Simulation summary

compound & symmetry & theory & total magnetic moment per atom [μB/atom] \\
\hline
FeCoAu4 & No. 6 & DFT-HSE06 & 0.94 \\